{"compound": "W4GeSi7", "space_group": "No. 44", "method": "GGA-PBEsol", "calculated bandgap [eV]": 0.00}
{"compound": "ScYInGaN4", "space_group": "No. 160", "system": "(1,1) superlattice", "method": "r2SCAN+D3(BJ)-ATM", "remark": "doubtful: it includes the strain energy of another functional's geometry", "formation enthalpy [eV/atom]": -1.05}
{"compound": "SrCaCo2O4", "space_group": "No. 123", "system": "(1,1) superlattice", "method": "rigid-ion Morse (force field)", "remark": "doubtful: it relaxed to a cell whose proportions differ from the given one's by over 8%", "Voigt–Reuss–Hill shear modulus [GPa]": 45.36, "Young's modulus (Voigt–Reuss–Hill average) [GPa]": 118.3, "c11 [GPa]": 229.9, "c12 [GPa]": 131.4, "c13 [GPa]": 21.72, "c33 [GPa]": 154.1}
{"compound": "Li2Ag3Au3", "space_group": "No. 187", "system": "(1,1) superlattice", "method": "r²SCAN", "calculated bandgap [eV]": 0.00}
{"compound": "SbAsS2I2", "space_group": "No. 26", "system": "(2,2) superlattice", "method": "PET-OMat-S+D3(BJ) (machine-learned potential)", "atomic volume [Å^3/atom]": 27.9}
{"compound": "FeCoNi2B4", "space_group": "No. 25", "system": "(1,1) superlattice", "method": "LDA", "mean bond length at the Co site for 7-fold coordination [Å]": 2.097}
{"compound": "Al2Ga2P2AsSb", "space_group": "P-4", "system": "2 + 2 superlattice", "method": "GGA-PBEsol", "formation enthalpy [eV/atom]": -0.34}
{"compound": "GaSbAl2N2As2", "space_group": "No. 156", "system": "(1,1) superlattice", "method": "GGA-PBEsol", "density [g/cm³]": 4.732, "mean NN distance [Å]": 2.114, "cell length a [Å]": 3.822, "lattice constant c [Å]": 11.74, "mean bond length at the Ga site for 3-fold coordination [Å]": 2.254, "mean bond length at the Sb site for 3-fold coordination [Å]": 2.246}
{"compound": "KNaLi2Te2", "space_group": "No. 49", "system": "(2,2) superlattice", "method": "LDA", "effective mass of electrons [m0]": 0.22}
{"compound": "Li2AgBi", "space_group": "F-43m", "method": "revTPSS", "remark": "doubtful: it includes the strain energy of another functional's geometry", "formation enthalpy [eV/atom]": -0.34}
{"compound": "PtNiGe2", "space_group": "Pmc21", "method": "LDA", "density of states within about 0.4 eV of the Fermi energy [states/eV per atom]": 0.281}
{"compound": "MgGeAsP", "space_group": "No. 24", "system": "(1,1) superlattice", "method": "LDA", "remark": "doubtful: it includes the strain energy of another functional's geometry", "formation enthalpy [eV/atom]": -0.27}